Computed values

## NbWS2Se2 (No. 6), arsenic-for-selenium substitution (site 4 of 4), 25% As substitution
r2SCAN+rVV10 results
DOS within ~0.4 eV of EF: 0.547 states/eV per atom

## ZrTiSi4 (No. 38), neutral silicon vacancy (site 2 of 4), 30 atoms per supercell
revPBE results
DOS within ~0.4 eV of EF: 0.295 states/eV per atom

## TiW (No. 65)
PBE results
DOS within ~0.4 eV of EF: 1.244 states/eV per atom

## LiMg2Pt (No. 225)
PBE results
DOS within ~0.4 eV of EF: 0.343 states/eV per atom

## delta′-Ti2N, oxygen-for-nitrogen substitution, 1 in every 10 substituted
PBE results
remark: doubtful: the differences between the cells may be largely numerical noise or rounding
DOS within ~0.4 eV of EF: 0.510 states/eV per atom

## Hf2Ta3C5 (No. 71), neutral hafnium vacancy, 30 atoms per supercell
PBE results
DOS within ~0.4 eV of EF: 0.247 states/eV per atom

## WNbO4 (P-6m2), neutral O vacancy (next to 3 W), 24-atom cell
PBE+D3(BJ) results
remark: doubtful
DOS within ~0.4 eV of EF: 0.346 states/eV per atom

## hcp Zn (No. 194)
r²SCAN results
DOS within ~0.4 eV of EF: 0.173 states/eV per atom

## CoCuAl2 (No. 123), ruthenium-for-cobalt substitution, 25% Ru substitution
vdW-DF-cx results
DOS within ~0.4 eV of EF: 0.405 states/eV per atom
total spin moment ms of the cell: 0.000 μ_B
maximum site-projected spin moment: 0.000 μ_B

## Au3In (No. 59)
revTPSS results
DOS within ~0.4 eV of EF: 0.305 states/eV per atom

## TaV2N3 (P-6m2)
WC results
DOS within ~0.4 eV of EF: 0.171 states/eV per atom

## In2PSb (No. 160), tin-for-indium substitution (next to 1 P and 3 Sb), 7.14% Sn substitution
PBE results
DOS within ~0.4 eV of EF: 0.113 states/eV per atom

## HfTiTe4 (No. 164), bismuth-for-hafnium substitution, 1 in every 4 substituted
optB86b-vdW results
DOS within ~0.4 eV of EF: 0.471 states/eV per atom

## NbSe2, bismuth-for-niobium substitution in a sheet, 8.33% Bi substitution
PBE results
DOS within ~0.4 eV of EF: 0.586 states/eV per atom

## Nb2W3 (I4/mmm), neutral W vacancy (next to 8 W), 25-atom cell
LDA results
DOS within ~0.4 eV of EF: 0.766 states/eV per atom

## WReO6 (No. 123)
PBE results
remark: doubtful
DOS within ~0.4 eV of EF: 0.165 states/eV per atom

## HfZr2N3 (No. 187), tungsten-for-hafnium substitution, 16.7% W substitution
r²SCAN results
DOS within ~0.4 eV of EF: 0.261 states/eV per atom

## Ti2CN (R-3m), Pb substituting for Ti (next to 6 C), 6.25% Pb
r²SCAN results
DOS within ~0.4 eV of EF: 0.312 states/eV per atom

## SnSi2Ge3 (No. 156), bismuth-for-tin substitution, 1 in every 4 substituted
PBEsol results
DOS within ~0.4 eV of EF: 0.167 states/eV per atom

## NbVC2 (No. 166), neutral nitrogen interstitial, 28 atoms per supercell
PBEsol results
DOS within ~0.4 eV of EF: 0.433 states/eV per atom

## W2Nb2C3 (No. 139)
PBE results
DOS within ~0.4 eV of EF: 0.483 states/eV per atom

## Be12Ti (No. 12)
r²SCAN results
DOS within ~0.4 eV of EF: 0.199 states/eV per atom

## marcasite-type CrSb2, selenium-for-antimony substitution, 1 in every 16 substituted
SCAN results
remark: not the ground state
DOS within ~0.4 eV of EF: 0.288 states/eV per atom
spin polarization near the Fermi level: -14.66 %
total spin moment ms of the cell: 23.98 μ_B
maximum site-projected spin moment: 3.321 μ_B

## TaNbC2 (No. 156), neutral tantalum vacancy, 36 atoms per supercell
MS2 results
DOS within ~0.4 eV of EF: 0.570 states/eV per atom